Computed values

r²SCAN gives neutral C at an interstitial site (C(i)) in Mg2YSnN (space group P4/mmm) (pure-element reservoirs, 30-atom supercell) a formation enthalpy of 2.45 eV. mBEEF gives a neutral Ni vacancy (VNi) in Mg2Ni3B (space group R-3m) (pure-element reservoirs, 24-atom supercell) (remark: doubtful: it includes the strain energy of another functional's geometry) a formation enthalpy of 1.94 eV. r2SCAN+SOC gives a neutral Zr vacancy (VZr) (site 1 of 3) in Hf2Zr5C7 (space group R-3m) (pure-element reservoirs, 42-atom supercell) (remark: doubtful: it includes the strain energy of another functional's geometry) a formation enthalpy of 9.82 eV. AM05 gives a neutral Pt-on-As antisite in CaPtAs (space group P-6m2) (24-atom cell, from the pure elements) (remark: doubtful: it includes the strain energy of another functional's geometry) a formation enthalpy of 1.80 eV. GGA-PBEsol predicts that a neutral Ge-on-Te antisite (site 1 of 2) in Y8GaGe3Te4 (space group R-3m) (32-atom cell, from the pure elements) has a formation enthalpy of 1.84 eV. N12 gives neutral Cu at an interstitial site (Cu(i)) in CsBeBr3 (space group R3m) (pure-element reservoirs, 35-atom supercell) (remark: doubtful: it includes the strain energy of another functional's geometry) a formation enthalpy of 2.76 eV. WC predicts that a neutral Ga interstitial in Co2Ga3 (space group P-3m1) (30-atom cell, Ga-rich) (remark: doubtful: it includes the strain energy of another functional's geometry) has a formation enthalpy of 0.20 eV. r2SCAN+D3(BJ) predicts that a neutral Se vacancy (site 1 of 5) in Ga8TeSe5S2 (space group P3m1) (48-atom cell, from the pure elements) has a formation enthalpy of 3.20 eV. r2SCAN+rVV10 gives a neutral O vacancy (site 6 of 8) in Mg3In2SnO8 (space group Cm) (28-atom cell, from the pure elements) a formation enthalpy of 4.15 eV. vdW-DF2 predicts that neutral O at an interstitial site (O(i)) in LaCoGeN (space group P4/nmm) (pure-element reservoirs, 32-atom supercell) (remark: doubtful: it includes the strain energy of another functional's geometry) has a formation enthalpy of -1.82 eV. r2SCAN+D3(BJ)-ATM gives a neutral Br vacancy in Zn2PBr (space group P-4m2) (32-atom cell, from the pure elements) (remark: doubtful: it includes the strain energy of another functional's geometry) a formation enthalpy of 4.18 eV. mBEEF gives neutral H at an interstitial site (H(i)) in Ca2PbI6 (space group P-31m) (pure-element reservoirs, 27-atom supercell) (remark: doubtful: it includes the strain energy of another functional's geometry) a formation enthalpy of 2.38 eV. r²SCAN gives a neutral Rb vacancy (Vac(Rb)) in RbVBr3 (space group P63/mmc) (pure-element reservoirs, 30-atom supercell) a formation enthalpy of 2.74 eV. HSE predicts that neutral Ta on the Nb site (TaNb) in TaNbO5 (space group P2/m) (pure-element reservoirs, 28-atom supercell) (remark: doubtful: it includes the strain energy of another functional's geometry) has a formation enthalpy of -0.77 eV. GGA-PBEsol predicts that neutral Mo on the Ni site (MoNi) in MoRu2Ni (space group P4/mmm) (pure-element reservoirs, 32-atom supercell) has a formation enthalpy of 0.76 eV. PET-MAD-S 1.6 (machine-learned potential) gives a neutral Sn vacancy (VSn) (12-fold site) in LaRhSn5 (space group P4/mmm) (pure-element reservoirs, 28-atom supercell) a formation enthalpy of 0.04 eV.